DFT results

- cubic lithium zirconium rhodium germanide LiZrRhGe (F-43m, no. 216): PET-OMAD-S (machine-learned potential) (remark: without LO-TO splitting) highest phonon wavenumber at q = 0 (without LO–TO splitting) 398 cm^-1
- tetragonal Y2AsSb (P4/mmm, no. 123): SevenNet-0 (machine-learned potential) (remark: without LO-TO splitting) highest phonon wavenumber at q = 0 (without LO–TO splitting) 162 cm^-1